{"formula": "Ba2OsH6", "sg": "Fm-3m, #225", "xc": "HISS", "calculated energy band gap [eV]": 3.6}
{"formula": "Cu3WAs2", "sg": "P-4m2, #115", "xc": "r2SCAN meta-GGA", "mass density [g/cm³]": 9.890, "mean distance to the closest neighbouring atom [angstrom]": 2.471, "length of lattice vector a [angstrom]": 3.810, "c lattice constant [angstrom]": 6.065, "mean distance between the tungsten site and the 12 closest atoms [angstrom]": 2.658}
{"formula": "ScAlB2N4", "sg": "Pm", "xc": "M05", "calculated energy band gap [eV]": 4.6}
{"formula": "Al4N3P", "sg": "Cm, #8", "xc": "DFT (PBEsol)", "remark": "without LO-TO splitting", "maximum zone-center phonon frequency (no LO-TO splitting) [1/cm]": 642}
{"formula": "alpha-MgSO4", "case": "at 5 GPa", "xc": "r2SCAN50", "calculated energy band gap [eV]": 12.0}
{"formula": "ScAlN2", "sg": "P3m1, #156", "case": "+1% biaxial strain in the (11-20) plane", "xc": "HSE06 hybrid DFT", "calculated direct gap Eg,dir [eV]": 4.419}
{"formula": "GeSi4C5", "sg": "I-4m2", "xc": "BLYP", "remark": "doubtful: it includes the strain energy of another functional's geometry", "ΔHf [eV per atom]": -0.1}
{"formula": "Zn2GaAl2", "sg": "I4/mmm, #139", "xc": "HSE06 hybrid DFT", "calculated energy band gap [eV]": 0.0}
{"formula": "SrMgCu", "sg": "P4/nmm, #129", "xc": "DFT-LDA", "DOS within ~0.2 eV of EF [states/eV per atom]": 0.649}
{"formula": "InSb-I", "case": "at 1 GPa", "expt.": "InSb (F-43m) at ambient pressure: density 5.775 g/cm³ (298 K); InSb (cubic, F-43m) at ambient pressure: a = 6.48 Å", "xc": "r2SCAN meta-GGA", "length of lattice vector a [angstrom]": 6.509, "mass density [g/cm³]": 5.699, "mean distance to the closest neighbouring atom [angstrom]": 2.818, "d_min(In–first shell) [angstrom]": 2.818, "maximum first-shell In–neighbour separation r_max [angstrom]": 2.818, "relative change in volume ΔV/V0 [%]": -2.246}
{"formula": "hcp Mg", "sg": "P63/mmc", "case": "-2.4% uniaxial strain along [11-20]", "expt.": "unstrained Mg (hex, P63/mmc): band gap 0 eV (a metal, no gap)", "xc": "HSE06 hybrid DFT", "calculated energy band gap [eV]": 0.0}
{"formula": "K5AuI4", "sg": "I4/mmm, #139", "xc": "DFT (PBEsol)", "remark": "without LO-TO splitting", "maximum zone-center phonon frequency (no LO-TO splitting) [1/cm]": 128}
{"formula": "TaTi4CN4", "sg": "P3m1, #156", "xc": "rSCAN", "DOS within ~0.2 eV of EF [states/eV per atom]": 0.341, "spin polarisation near the Fermi level [%]": 31.02, "maximum site-projected spin moment [μB]": 0.687}
{"formula": "Cu10InSn", "sg": "C2/m", "xc": "PET-OMat-S (machine-learned potential)", "ΔHf [eV per atom]": 0.0}
{"formula": "B2PBi", "sg": "R3m", "xc": "r2SCAN meta-GGA", "elastic modulus C44 [GPa]": 81.73, "Poisson's ratio νH in the Hill approximation": 0.177, "isotropic aggregate VP [km s⁻¹]": 5.871, "isotropic aggregate VS [km s⁻¹]": 3.676, "elastic-constant Debye temperature TD [K]": 479.6}
{"formula": "MgScRh", "sg": "I4mm, #107", "xc": "HSE06 hybrid DFT", "polycrystalline shear modulus in the Voigt-Reuss-Hill approximation [GPa]": 47.74, "modulus of elasticity (Hill average) [GPa]": 118.9, "elastic modulus C11 [GPa]": 166.5, "elastic modulus C12 [GPa]": 56.56, "elastic modulus C13 [GPa]": 55.47, "elastic modulus C33 [GPa]": 79.90}
{"formula": "PrIrSi", "sg": "P4/nmm, #129", "xc": "DFT (PBEsol)", "ΔHf [eV per atom]": -0.9}
{"formula": "CsCuSe", "sg": "Cmcm, #63", "case": "+1.2% uniaxial strain along [100]", "xc": "optPBE-vdW", "average volume per atom [Å³ per atom]": 38}
{"formula": "Pt3Al", "sg": "Pm-3m, #221", "case": "-1.6% biaxial strain in the (110) plane", "xc": "HSE06 hybrid DFT", "average volume per atom [Å³ per atom]": 14}
{"formula": "In2AlGaSe4", "sg": "Cm", "xc": "HSE06 hybrid DFT", "maximum first-shell Al–neighbour separation r_max [angstrom]": 2.436}
{"formula": "Ag2AlBTe2Se2", "sg": "C2, #5", "xc": "DFT (PBEsol)", "average volume per atom [Å³ per atom]": 24}
{"formula": "RbBrCl2", "sg": "R-3m, #166", "xc": "HISS", "average volume per atom [Å³ per atom]": 31}
{"formula": "GaAl3P2Bi2", "sg": "R3m, #160", "case": "+1.5% biaxial strain in the (0001) plane", "xc": "DFT-LDA", "average volume per atom [Å³ per atom]": 26}
{"formula": "VFeRhPt", "sg": "Pmmm", "case": "+1% uniaxial strain along [001], other dimensions held", "xc": "DFT (PBEsol)", "remark": "doubtful", "DOS within ~0.2 eV of EF [states/eV per atom]": 0.565, "average Fermi velocity [10⁵ m/s]": 3.577, "spin polarisation near the Fermi level [%]": -55.08, "maximum site-projected spin moment [μB]": 2.546, "energy relative to the unstrained structure [meV per atom]": 1.456, "uniaxial stress (+ tensile, − compressive) [GPa]": 3.488}
{"formula": "PdAuIn2", "sg": "Fm-3m, #225", "case": "on the lattice of PdNiIn2", "xc": "r2SCAN meta-GGA", "remark": "without LO-TO splitting", "maximum zone-center phonon frequency (no LO-TO splitting) [1/cm]": 166}
{"formula": "Fe2CoPb", "sg": "F-43m, #216", "xc": "revTPSS", "ΔHf [eV per atom]": 0.3}
{"formula": "In6LuScO2", "sg": "Fm-3m, #225", "case": "on the lattice of Y6LuScO2", "xc": "MACE-MPA-0 (machine-learned potential)", "lowest q = 0 optical phonon frequency ν_opt (minus sign if imaginary) [1/cm]": -94.08}
{"formula": "SrAgSi3", "sg": "I4mm, #107", "case": "+1.2% biaxial strain in the (110) plane", "xc": "HSE06 hybrid DFT", "remark": "without LO-TO splitting", "maximum zone-center phonon frequency (no LO-TO splitting) [1/cm]": 354}
{"formula": "BeCd4Se3Te2", "sg": "Imm2, #44", "xc": "DD-r2SCANH", "calculated direct gap Eg,dir [eV]": 1.747}
{"formula": "Ag3Al5", "sg": "Fmm2, #42", "xc": "DFT (PBEsol)", "electron-phonon resistivity at 300 K [micro-ohm cm]": 8}
{"formula": "YCo2Ge2", "sg": "Fmmm", "xc": "HSE06 hybrid DFT", "average volume per atom [Å³ per atom]": 15}
{"formula": "HgMg5S4Te2", "sg": "R3, #146", "xc": "PET-MAD-S 1.6+D3(BJ) (machine-learned potential)", "average volume per atom [Å³ per atom]": 26}